Simulation summary

MnFe₄Ga (P1̄) / DFT-r2SCAN / mean formation energy of a set of vacancies 1.48 eV
fluorite-type CuAl2 (Fm-3m) / DFT-PBEsol / mean formation energy of a set of vacancies 1.82 eV
La₃Ni₃Bi (P6₃/m) / r2SCAN+rVV10 / mean formation energy of a set of vacancies 1.84 eV
ZnAl₂ (P3̄m1) / DFT-r2SCAN / mean formation energy of a set of vacancies 0.57 eV
Gd₂Hg (I4/mmm) / DFT-r2SCAN / mean formation energy of a set of vacancies 1.67 eV
Mn₃Sn₂Ge (P6/mmm) / DFT-r2SCAN / mean formation energy of a set of vacancies 1.55 eV
FeBi₂ (I4/mcm) / DFT-r2SCAN / mean formation energy of a set of vacancies 0.33 eV
CaAg₂Bi₂ (Cmcm) / r2SCAN+rVV10 / mean formation energy of a set of vacancies 0.73 eV
LaSb₂ (lanthanum diantimonide) (Cmce) / r2SCAN+rVV10 / mean formation energy of a set of vacancies 1.54 eV
LaIr₂ (Fd3̄m) / DFT-r2SCAN / mean formation energy of a set of vacancies 1.67 eV
Zr₅Sn₄ (P6₃/mcm) / DFT-r2SCAN / mean formation energy of a set of vacancies 1.08 eV
Y2HfCu4Ge4 (Immm) / DFT-r2SCAN / mean formation energy of a set of vacancies 1.01 eV
Sc₂NiAg (P4/mmm) / DFT-r2SCAN / mean formation energy of a set of vacancies 1.04 eV
Ti₂Mo₃Si₃ (I4/m) / DFT-r2SCAN / mean formation energy of a set of vacancies 2.04 eV
V₅Si₃ (pentavanadium trisilicide) (I4/mcm) / DFT-r2SCAN / mean formation energy of a set of vacancies 2.40 eV
Sr₂Ni (C2/m) / DFT-r2SCAN / mean formation energy of a set of vacancies 1.35 eV